Simulation summary

compound & symmetry & functional & reflectance at 450 nm [%] & reflectance at 550 nm [%] & reflectance at 633 nm [%] & reflectance at 650 nm [%] \\
\hline
Ni₄ZrB & P6/mmm & r2SCAN & 58 & 63 & 64 & 64 \\
Co₇Mg₄As₆ & Im3̄m & r2SCAN & 50 & 52 & 55 & 56 \\
Pt₂AcSr & Amm2 & r2SCAN & 48 & 45 & 44 & 44 \\
IrYSb & Pnma & r2SCAN & 40 & 39 & 42 & 44 \\
In₅Mg₆ & Cmmm & r2SCAN & 80 & 80 & 78 & 77 \\
InZnTi₆ & P4/mmm & r2SCAN & 51 & 54 & 58 & 58 \\
NbNi5Zn2 & I4/mmm & r2SCAN & 65 & 64 & 67 & 66 \\
LaZrTi & P4/nmm & r2SCAN & 66 & 64 & 66 & 66 \\
CoMoP₂ & P6₃/mmc & r2SCAN & 51 & 44 & 50 & 50 \\
SrRhSi2 & R-3m & r2SCAN & 35 & 38 & 40 & 40 \\
Al₄Ti₂Zr & I4/mmm & r2SCAN & 44 & 52 & 51 & 51 \\
Al₆AuSr & P4/mmm & r2SCAN & 60 & 56 & 50 & 50 \\
RhMnZrHf & F4̄3m & r2SCAN & 54 & 52 & 55 & 56 \\
Hf₃Mg₅ & P4/mmm & r2SCAN & 75 & 77 & 79 & 80 \\
Zr2Ir3Ge & R-3m & r2SCAN & 48 & 53 & 54 & 55 \\
Au₂RhY & I4/mmm & r2SCAN & 44 & 55 & 53 & 54 \\
ZnCuPd₆ & P4/mmm & r2SCAN & 64 & 64 & 67 & 67 \\
PtIrB & Fdd2 & r2SCAN & 50 & 50 & 53 & 54 \\
AlGa₈Sc₂ & P4/mmm & r2SCAN & 71 & 72 & 72 & 72 \\
Sn₄Co & Fdd2 & r2SCAN & 67 & 66 & 65 & 65 \\
Ga₄PdRh₅ & P4/mmm & r2SCAN & 50 & 53 & 55 & 56 \\
Al₃PdRu₂ & Cmmm & r2SCAN & 46 & 48 & 48 & 48 \\
Sn₃RhMg & C2/m & r2SCAN & 59 & 59 & 60 & 60 \\
Ru₃Zr₃Ge₂B & P6̄2m & r2SCAN & 50 & 56 & 56 & 55 \\